orthorhombic CaTiO₃ (001)/orthorhombic LaGaO₃ (001) heterointerface; r²SCAN+rVV10 with HSE06 band edges; valence offset (film less substrate) -0.160 eV; conduction offset (film less substrate) -1.74 eV
orthorhombic TlAgTe (100)/trigonal SiO₂ (101̄0) junction; r²SCAN+rVV10; shortest distance across 2.37 Å
tetragonal InPS₄ (100)/cubic InP (100) junction; r²SCAN+rVV10; shortest distance across 2.11 Å; interface dipole -0.109 eV
ZrO₂ (110) (polar orthorhombic hafnia structure)/TiN (001) interface; r²SCAN+rVV10 (remark: this method failed a lab check: a work of adhesion's change between two substrates); work of separation 1.49 J/m²; work of adhesion (at most twice the metal's surface energy) 1.49 J/m²; contact angle 99.5 degrees
Fm-3m Au(111) on P-3m1 SrZn2As2(0001), fit 2; r²SCAN+rVV10 (remark: this method failed a lab check: work of separation); work of separation 1.28 J/m²
ThO₂ (110) (fluorite structure)/TiAl (101) interface; r²SCAN+rVV10; spacing 2.13 Å
ZnSe0.625Te0.375/AlAs0.125P0.25Sb0.625 on InP(110); HSE06 + spin-orbit coupling (remark: this method failed a lab check: barrier for electrons); electron barrier from the first layer into the second 0.217 eV
orthorhombic Ta₃N₅ (001)/rhombohedral YI₃ (0001) junction; r²SCAN+rVV10; work of separation 0.419 J/m²; shortest distance across 3.08 Å; interface dipole 0.622 eV
Fm-3m YH2(110) on I4/mmm Ba2ZrO4(110); r²SCAN+rVV10 (remark: this method failed a lab check: work of separation); work of separation 1.29 J/m²
Fm-3m Ag(110) on P-1 Ca2V2O7(001); r²SCAN+rVV10; shortest distance across 2.32 Å; interface dipole 0.290 eV
orthorhombic BaB₂Se₆ (001)/tetragonal SnO (001) junction; r²SCAN+rVV10; work of separation 0.217 J/m²; shortest distance across 3.81 Å; interface dipole 0.0443 eV
cubic TiRu (111)/fcc Au (111) junction, fit 2; r²SCAN+rVV10; work of separation 3.45 J/m²; shortest distance across 2.63 Å; contact potential -0.970 eV
P4132 Ta3Al2C(100) on Fm-3m TiN(100); r²SCAN+rVV10; work of separation 3.12 J/m²; shortest distance across 1.97 Å; contact potential 1.39 eV
TiN(001) on Ti-ended Ti3SiC2(0001) (312 MAX structure); r²SCAN+rVV10; work of separation 2.88 J/m²; work of adhesion (at most twice the metal's surface energy) 2.88 J/m²; contact angle 51.9 degrees; spacing 2.15 Å
trigonal La₂O₂Se (011̄1)/hexagonal ZnO (101̄0) junction; r²SCAN+rVV10; work of separation 1.05 J/m²; shortest distance across 1.95 Å; interface dipole -0.586 eV
Pm-3m TmIn3(100) on Fd-3m Ge(100); r²SCAN+rVV10 (remark: this method failed a lab check: work of separation); work of separation 1.77 J/m²